First-principles data

crystal	case	functional	length of the shortest copper–copper bond [Å]	longest Cu–Cu bond [Å]	Cu–N(ads) bond length [Å]
clean Cu(111)	surface Cu atom (bonded to 9 Cu, and to N of the adsorbate; 0.2 Å above the adsorbate-free surface's top heavy atom) beside intact adsorbed tBuNH2, adsorbed at a surface density of 1.14 × 10¹⁴ per cm²	r²SCAN+rVV10	2.54	2.62	2.10